Calculated properties

| crystal | system | theory | remark | result |
|---|---|---|---|---|
| corundum vanadium sesquioxide | - | GGA-PBE | doubtful | D(E) averaged from about 0.2 eV below to about 0.2 eV above EF 0.271 states/eV per atom; spin polarization near EF 30.15 % |
| NbWS2Se2 | nanosheet | GFN1-xTB (tight binding) | - | D(E) averaged from about 0.2 eV below to about 0.2 eV above EF 0.745 states/eV per atom |